Br atom transfer from adsorbed SiBrCH3 to the Si-terminated (112) surface of tetragonal MoSi2, leaving SiCH3* was studied in harmonic transition-state theory on RPBE//rev-vdW-DF2 (remark: the surface itself rearranges), where its log10 kb (s⁻¹ per site, unit coverages) at 300 °C equals 6.5. Within harmonic transition-state theory on r2SCAN+rVV10//rev-vdW-DF2, the Langmuir–Hinshelwood step cyclo[C(C(C)(CH2))CCHC(CH2)CHCH](a) + O(a) → cyclo[C(C(C)(CH2))CCC(CH2)CHCH](a) + OH(a) over Ru(10-15) (remark: the same calculation in rev-vdW-DF2 missed its lab check on barriers) is found to have a log10 kb (s⁻¹ per site, unit coverages) at 300 °C of 2.0. the C–H activation step C5H6(a) → C5H5(a) + H(a) on the Al-terminated (110) facet of Al3Ti was studied in harmonic transition-state theory on r2SCAN+rVV10//rev-vdW-DF2 (remark: the same calculation in rev-vdW-DF2 missed its lab check on barriers; a lower minimum than the products' lies just after the saddle), where its log10 kb (s⁻¹ per site, unit coverages) at 300 °C equals 5.8. Within harmonic transition-state theory on RPBE//rev-vdW-DF2, the dissociation of adsorbed SiCl2 into adsorbed SiCl and Cl on Co/Si-terminated CoSi(100) with 10.2 preadsorbed O atoms per nm² (1.17 nm² surface supercell) (remark: the surface itself rearranges; the layer rearranges into a lower form than its reference; an adsorbed state may be short-lived; the layer has a lower arrangement that the search missed; the saddle has no imaginary mode on a rigid slab; may include a further rebuilding of the surface; may be too fast, as any rise to the separated fragments isn't counted) is found to have a log10 kb (s⁻¹ per site, unit coverages) at 300 °C of 3.6. SiCl2I2(ads) → SiClI2(ads) + Cl(ads) on TiSi(210) (Si termination, b < c < a setting) was studied in harmonic transition-state theory on RPBE//rev-vdW-DF2 (remark: it probably has a faster way to split; no saddle was found on the path), where its log10 kb (s⁻¹ per site, unit coverages) at 300 °C equals 4.0 and its log10 of the reactive uptake coefficient per gas-surface collision at T = 300 °C equals -0.7. Within harmonic transition-state theory on optB88-vdW//rev-vdW-DF2, the reaction CH3NCH2* + O* → CH3NCH* + OH* on the Cu(111) surface (remark: the same calculation in rev-vdW-DF2 missed its lab check on barriers) is found to have a log10 kb (s⁻¹ per site, unit coverages) at 300 °C of 5.0. CCHCHCCHC(a) → CCHCHC(a) + CHC(a) on nitrogen-precovered rhodium (111) at 4.0 N nm⁻² (1.01 nm² surface supercell) was studied in harmonic transition-state theory on r2SCAN+rVV10//rev-vdW-DF2 (remark: the same calculation in rev-vdW-DF2 missed its lab check on clean surfaces' barriers; the slab's lower magnetic state isn't used), where its log10 kb (s⁻¹ per site, unit coverages) at 300 °C equals 2.1. Within harmonic transition-state theory on rev-vdW-DF2, AlHCl2* → AlCl2* + H* on Al/Ir-terminated IrAl(110) (remark: this method missed its lab check on barriers) is found to have a log10 kb (s⁻¹ per site, unit coverages) at 300 °C of 11.6 and a log10 of the reactive uptake coefficient per gas-surface collision at T = 300 °C of 0.0. Within harmonic transition-state theory on RPBE//rev-vdW-DF2, the reaction CH3CHCH2* → CH3CHCH* + H* on Si-terminated CoSi2(111) (remark: the saddle has no imaginary mode on a rigid slab) is found to have a log10 kb (s⁻¹ per site, unit coverages) at 300 °C of 3.6 and a log10 of the reactive uptake coefficient per gas-surface collision at T = 300 °C of -12.8. I atom transfer from adsorbed SiCl2I2 to the Si-terminated (112) surface of tetragonal WSi2, leaving SiCl2I* was studied in harmonic transition-state theory on RPBE//rev-vdW-DF2, where its log10 kb (s⁻¹ per site, unit coverages) at 300 °C equals 4.5 and its log10 of the reactive uptake coefficient per gas-surface collision at T = 300 °C equals -1.0. Within harmonic transition-state theory on r2SCAN+rVV10//rev-vdW-DF2, the reaction TiCpCl2* → TiCl2* + (Cp)* on Si-terminated C49-TiSi2(021) (axes a < c < b) (remark: the same calculation in rev-vdW-DF2 missed its lab check on barriers; a much lower path may exist; DFT didn't follow the whole path) is found to have a log10 kb (s⁻¹ per site, unit coverages) at 300 °C of 6.7. breakdown of CH3C(C)CH already adsorbed on Al/Sc-terminated Al3Sc(111) into CH3CCH* and adsorbed C was studied in harmonic transition-state theory on RPBE//rev-vdW-DF2 (remark: an adsorbed atom has sunk below the surface), where its log10 kb (s⁻¹ per site, unit coverages) at 300 °C equals -0.7. Within harmonic transition-state theory on r2SCAN+rVV10//rev-vdW-DF2, Al(CH3)3Cl* + Ti(CH3)Cl2* -> Ti(CH3)2Cl2* + Al(CH3)2Cl* on γ-TiAl(110) with Al termination (remark: the same calculation in rev-vdW-DF2 missed its lab check on barriers; the saddle is only one stage's, and another may be higher; DFT didn't follow the whole path; the slab's lower magnetic state isn't used) is found to have a log10 kb (s⁻¹ per site, unit coverages) at 300 °C of 2.8. the reaction Ir(CH3C(O)CHC(CH2)O)(CO)2* → Ir(CO)2* + CH3C(O)CHC(CH2)O* on Si-terminated IrSi(011) (axes b < a < c) was studied in harmonic transition-state theory on RPBE//rev-vdW-DF2, where its log10 kb (s⁻¹ per site, unit coverages) at 300 °C equals 2.5. Within harmonic transition-state theory on RPBE//rev-vdW-DF2, Al(CH3)2* + MoOF4* → Al(CH3)2F* + MoOF3* on Mo(110) (remark: a pose with a barely broken bond is lower; only an estimate, as no saddle converged) is found to have a log10 kb (s⁻¹ per site, unit coverages) at 300 °C of -0.5. the reaction Ni(tmeda)(C2H5)Cl* → Ni(tmeda)(C2H4)Cl* + H* on Al/Ni-terminated NiAl(110) (tmeda: tetramethylethylenediamine) was studied in harmonic transition-state theory on rev-vdW-DF2 (remark: this method missed its lab check on barriers; a bond is so stretched that an adsorbate may be little more than its pieces), where its log10 kb (s⁻¹ per site, unit coverages) at 300 °C equals -3.4. Within harmonic transition-state theory on optB88-vdW//rev-vdW-DF2, the reaction SiBrCl3* → SiBrCl2* + Cl* on Sc/Si-terminated ScSi(010) (axes c < a < b) (remark: the same calculation in rev-vdW-DF2 missed its lab check on barriers; the program warned about an electronic state; it probably has a faster way to split; no saddle, as the path falls straight to the products; a reactant or product has no intact minimum) is found to have a log10 kb (s⁻¹ per site, unit coverages) at 300 °C of -22.5. *SiIN(C(CH3)(NCH3))(CH3) → *SiN(C(CH3)(NCH3))(CH3) + *I on δ-Ni2Si(100) (Ni-term., b < a < c) was studied in harmonic transition-state theory on r2SCAN+rVV10//rev-vdW-DF2 (remark: the same calculation in rev-vdW-DF2 missed its lab check on barriers; the surface itself rearranges), where its log10 kb (s⁻¹ per site, unit coverages) at 300 °C equals 6.9. *SiH2OC(CF3)(CHC(CF3)(O)) dissociation to *hfac + *SiH2 on Ir(111) (hfac: hexafluoroacetylacetonate) was studied in harmonic transition-state theory on RPBE//rev-vdW-DF2 (remark: further bonds break past the saddle), where its log10 kb (s⁻¹ per site, unit coverages) at 300 °C equals 9.8. Within harmonic transition-state theory on r2SCAN+rVV10//rev-vdW-DF2, the elementary step AlH(CH3)2Cl* + Rh(CO)2* → Rh(CH3)(CO)2* + AlH(CH3)Cl* on Al/Rh-terminated RhAl(110) (remark: the same calculation in rev-vdW-DF2 missed its lab check on barriers; the barrier may be far too high, as the path may not begin at the reactant's lowest pose) is found to have a log10 kb (s⁻¹ per site, unit coverages) at 300 °C of 3.0. Within harmonic transition-state theory on RPBE//rev-vdW-DF2, cyclo[CH(SiI2)CHCHCHCH]* -> (Cp)* + SiI2* on Ni/Si-terminated NiSi(111) (remark: the surface itself rearranges; a bond is so stretched that an adsorbate may be little more than its pieces) is found to have a log10 kb (s⁻¹ per site, unit coverages) at 300 °C of 3.8. Within harmonic transition-state theory on RPBE//rev-vdW-DF2, the surface reaction Al(N(CH3)2)2(ads) + TaCl5(ads) → Al(N(CH3)2)2Cl(ads) + TaCl4(ads) on Al-terminated Al3Ta(110) (remark: the program warned about an electronic state) is found to have a log10 kb (s⁻¹ per site, unit coverages) at 300 °C of -1.5. Within harmonic transition-state theory on RPBE//rev-vdW-DF2, the reaction N(CH3)2* + NH3* → HN(CH3)2* + NH2* on Mo/N-terminated β-Mo2N(001) is found to have a log10 kb (s⁻¹ per site, unit coverages) at 300 °C of 11.4. the elementary step Al(C2H5)3* + CoCl2* → Al(C2H5)3Cl* + CoCl* on Al/Co-terminated CoAl(110) was studied in harmonic transition-state theory on RPBE//rev-vdW-DF2 (remark: the program warned about an electronic state; only an estimate, as no saddle converged), where its log10 kb (s⁻¹ per site, unit coverages) at 300 °C equals 13.1.